DFT results

Compound & Space group & System & Functional & Remark & Result & lab value \\
\hline
rutile tin dioxide & P4$_{2}$/mnm & +1.6% uniaxial deformation along [110] & DFT-r2SCAN & - & computed E$_{g}$^dir 1.678 eV & SnO2 (P42/mnm): band gap 3.7 eV (n-type) \\
C8H8N18O8 & P-1 & +2% biaxial strain in the (001) plane, other dimensions held & SevenNet-0+D3(BJ) (machine-learned potential) & doubtful: it relaxed to a cell whose proportions differ from the given one's by over 8% & E$_{strained}$ − E$_{unstrained}$ 1.062 meV atom⁻¹; half-trace of the in-plane stress tensor (compression negative) 0.733 GPa & - \\
FePd$_{6}$Sb & P4/mmm & (001) plane strained biaxially by +3%, remaining dimensions unchanged & DFT-r2SCAN & - & net magnetic moment μ 0.59 μ_B/atom & - \\
Na$_{2}$HgSnCl$_{6}$ & R3 & - & rMGGAC & - & direction-averaged hole mass m$_{h}$ (harmonic mean) 1.413 m0 & - \\
ordered Hf$_{0.75}$Ti$_{0.25}$O$_{2}$ & R$\bar{3}$m & at 8 GPa & TM & - & computed E$_{g}$^dir 2.240 eV & - \\
ferroelectric orthorhombic zirconium dioxide & - & [010]–[100] shear strain: +3% & DFT-PBEsol & doubtful & m$_{e}$* 1.75 m0 & - \\
Ti$_{2}$NbCu$_{12}$ & I4/m & at 15 GPa & DFT-HSE06 & - & atomic volume 11.8 Å³/atom & - \\
Sc$_{3}$TeS$_{2}$ & P$\bar{3}$m1 & - & rev-vdW-DF2 & - & ΔE$_{f}$ -1.51 eV atom⁻¹ & - \\
Lu$_{2}$Mo$_{2}$C$_{3}$ & C2/m & - & WC & - & DOS within ~0.2 eV of E$_{F}$ 0.313 states/eV per atom & - \\
HfVMo$_{2}$N$_{4}$ & P3m1 & - & PET-MAD-S 1.6 (machine-learned potential) & without LO-TO splitting & ω$_{max}$(Γ) 558 cm⁻¹ & - \\
SrYLuF$_{8}$ & C2/c & - & DFT-HSE06 & - & atomic volume 13.2 Å³/atom & - \\
HfMoSiC$_{3}$ & P3m1 & - & DFT-HSE06 & - & computed E$_{g}$ 0.00 eV & - \\